C20H32CoN6O12 (P-1) was studied in r2SCAN+rVV10 shifted to the HSE06 gap, where its long-wavelength index of refraction equals 1.74, its high-frequency dielectric constant equals 3.03, its refractive index at 589 nm equals 1.81, its zero-frequency electronic birefringence Δn(0) equals 0.447, its Δn(589 nm) equals 0.554 and its Abbe number equals 9.2.
TaO(AsO4) (P4/n) was studied in r²SCAN, where its B/G equals 1.14, its speed of sound (longitudinal) equals 5.05 km s⁻¹, its sound velocity vT (shear mode) equals 3.21 km s⁻¹, its vm equals 3.53 km s⁻¹, its ΘD equals 454 K and its minimum lattice thermal conductivity equals 1.2 W/mK.
Within r²SCAN, Al3 Nd1 O8 Pb2 (Pn-3m) (remark: 4f levels left out) is found to have a ΔE_hull of 16 meV/atom, a calculated density of 5.86 g/cm³ and an E_form (SOC) of -2.766 eV/atom.
Within r²SCAN, B2 Bi1 Ca2 Rh5 (P4/mbm) is found to have a nearest-neighbour Rh–B distance of 2.20 Å, a nearest-neighbour Ca–B distance of 2.82 Å and a nearest-neighbour Rh–Bi distance of 2.85 Å.
Within r2SCAN+rVV10, Br1 I2 Rb1 (Pnma) is found to have a mean Bader basin volume V_Bader of Rb of 28.8 Å3, a mean Bader basin volume V_Bader of I of 43.8 Å3 and a mean Bader basin volume V_Bader of Br of 40.1 Å3.
Within r²SCAN, Ba2 Ga3 In1 (Cm) is found to have a C44 of 33.2 GPa, a C55 of 18.9 GPa, a C66 of 34.1 GPa, a C15 of 8.3 GPa, a C25 of -1.8 GPa and a C35 of 7.7 GPa.
Cu1 H1 O5 Sr1 V1 (P2_12_12_1) was studied in r²SCAN, where its bulk modulus B equals 74 GPa.
Within r²SCAN, K2 Mn3 S4 (P2/c) is found to have an average net Bader charge per K atom of 0.84 e, an average net Bader charge per Mn atom of 1.12 e and an average net Bader charge per S atom of -1.26 e.
TbAg(C2O4)(SO4)·H2O (C2/m) was studied in HSE (remark: 4f levels left out), where its computed band-gap energy equals 4.63 eV.
Within r²SCAN, Cu1 Pd2 Sr2 (Immm) is found to have a Pd 4d orbital occupancy per atom of 9.6, an occupied Pd 4d band center relative to the Fermi level of -2.87 eV, a Cu 3d orbital occupancy per atom of 9.8 and an occupied Cu 3d band center relative to the Fermi level of -2.52 eV.
Fe2O(SO4)2 (C2/m) was studied in r2SCAN+U, where its electron effective mass along a direction 15° from [100] equals 20 m_0 and its me*[010] equals 46 m_0.
Ir1 Mo1 V14 (P4/mmm) was studied in r²SCAN, where its volume scaling exponent of the magnetic moment equals 15.2 and its bulk modulus B equals 202 GPa.